Calculated properties

compound & symmetry & system & method & remark & result \\
\hline
Nb1 S8 Ti2 V1 & Pmmm & +1.5% shear strain between [010] and [100] & AM05 & doubtful & energy difference ΔE with respect to the unstrained lattice 0.708 meV/atom; shearing stress 0.790 GPa \\
Hf3 N5 V2 & Immm & on the lattice of Hf3Zr2N5 & GGA-PBEsol & - & calculated E_gap 0.00 eV \\